{"formula": "BaB2SnO6", "sg": "R-3, no. 148", "xc": "DFT-r2SCAN", "average volume per atom [Å^3/atom]": 12.9}
{"formula": "TaZrMn4", "sg": "F-43m, no. 216", "case": "with the lattice vectors of HfZrMn4", "xc": "AM05", "magnetic moment per atom [μB per atom]": 0.52}
{"formula": "NaLiAgBi", "sg": "F-43m", "case": "on the lattice of NaLiAgSb", "xc": "DFT-r2SCAN", "computed band gap Eg [eV]": 0.00}
{"formula": "Pt7Ni", "sg": "Fm-3m, no. 225", "case": "+1% (001) biaxial strain", "xc": "DFT-r2SCAN", "remark": "doubtful", "magnetic moment per atom [μB per atom]": 0.43}